Calculated properties

According to DFT (r2SCAN), ThSe [Pm-3m] has a lowest principal value of ρe-ph at 300 K from the r2SCAN functional of 5.75 μΩ-cm, a resistivity anisotropy ρ_max/ρ_min (r2SCAN) of 1, a r2SCAN electron-phonon resistivity at 77 K in the Ziman approximation of 1.03 μΩ-cm, a r2SCAN relative temperature coefficient of the electron-phonon resistivity, d(ln ρ)/dT, at 300 K of 0.35 % per K, a Drude transport lifetime τtr at T = 300 K of 35.7 fs and an unscreened plasma frequency ωp from the r²SCAN functional of 4.88 eV.
According to DFT (r2SCAN), hexagonal ZnLi2Si [P6_3/mmc] has a lowest principal value of ρe-ph at 300 K from the r2SCAN functional of 15.98 μΩ-cm, a resistivity anisotropy ρ_max/ρ_min (r2SCAN) of 4.64, a r2SCAN electron-phonon resistivity at 77 K in the Ziman approximation of 2.20 μΩ-cm, a phonon-limited (1/ρ)(dρ/dT) at T = 300 K of 0.406 % per K, a r2SCAN Drude scattering time τ at 300 K of 25.9 fs and an unscreened plasma frequency ωp from the r²SCAN functional of 2.95 eV.
According to DFT (r2SCAN), TiNbB4 [P6/mmm] has a lowest principal value of ρe-ph at 300 K from the r2SCAN functional of 5.79 μΩ-cm, a resistivity anisotropy ρ_max/ρ_min (r2SCAN) of 1.06, a phonon contribution to the electrical resistivity at 77 K (Ziman formula) of 0.28 μΩ-cm, a r2SCAN relative temperature coefficient of the electron-phonon resistivity, d(ln ρ)/dT, at 300 K of 0.50 % per K, a r2SCAN Drude scattering time τ at 300 K of 18.0 fs and an unscreened plasma frequency ωp from the r²SCAN functional of 6.79 eV.
At the DFT (r2SCAN) level, C14 Mg2Sr shows a lowest principal value of ρe-ph at 300 K from the r2SCAN functional of 21.73 μΩ-cm, a resistivity anisotropy ρ_max/ρ_min (r2SCAN) of 1.15, a r2SCAN electron-phonon resistivity at 77 K in the Ziman approximation of 3.70 μΩ-cm, a r2SCAN relative temperature coefficient of the electron-phonon resistivity, d(ln ρ)/dT, at 300 K of 0.36 % per K, a Drude transport lifetime τtr at T = 300 K of 16.9 fs and an unscreened plasma frequency ωp from the r²SCAN functional of 3.57 eV.
At the DFT (r2SCAN) level, orthorhombic Mg4SrSb [Cmcm] shows a lowest principal value of ρe-ph at 300 K from the r2SCAN functional of 12.80 μΩ-cm, a resistivity anisotropy ρ_max/ρ_min (r2SCAN) of 10.34, a r2SCAN electron-phonon resistivity at 77 K in the Ziman approximation of 2.91 μΩ-cm, a r2SCAN relative temperature coefficient of the electron-phonon resistivity, d(ln ρ)/dT, at 300 K of 0.363 % per K, a r2SCAN Drude scattering time τ at 300 K of 14.9 fs and an unscreened plasma frequency ωp from the r²SCAN functional of 4.23 eV.
According to DFT (r2SCAN), cubic RhNaH3 [Pm-3m] has a lowest principal value of ρe-ph at 300 K from the r2SCAN functional of 1.19 μΩ-cm, a resistivity anisotropy ρ_max/ρ_min (r2SCAN) of 1, a r2SCAN electron-phonon resistivity at 77 K in the Ziman approximation of 0.06 μΩ-cm, a r2SCAN relative temperature coefficient of the electron-phonon resistivity, d(ln ρ)/dT, at 300 K of 0.816 % per K, a r2SCAN Drude scattering time τ at 300 K of 103.3 fs and an unscreened plasma frequency ωp from the r²SCAN functional of 6.31 eV.
At the DFT (r2SCAN) level, B1 ScS shows a lowest principal value of ρe-ph at 300 K from the r2SCAN functional of 33.06 μΩ-cm, a resistivity anisotropy ρ_max/ρ_min (r2SCAN) of 1, a r2SCAN electron-phonon resistivity at 77 K in the Ziman approximation of 5.64 μΩ-cm, a r2SCAN relative temperature coefficient of the electron-phonon resistivity, d(ln ρ)/dT, at 300 K of 0.357 % per K, a r2SCAN Drude scattering time τ at 300 K of 3.3 fs and an unscreened plasma frequency ωp from the r²SCAN functional of 6.70 eV.
According to DFT (r2SCAN), orthorhombic Ga2NiCa [Cmcm] has a lowest principal value of ρe-ph at 300 K from the r2SCAN functional of 13.07 μΩ-cm, a resistivity anisotropy ρ_max/ρ_min (r2SCAN) of 2.56, a r2SCAN electron-phonon resistivity at 77 K in the Ziman approximation of 3.03 μΩ-cm, a r2SCAN relative temperature coefficient of the electron-phonon resistivity, d(ln ρ)/dT, at 300 K of 0.356 % per K, a r2SCAN Drude scattering time τ at 300 K of 10.9 fs and an unscreened plasma frequency ωp from the r²SCAN functional of 5.03 eV.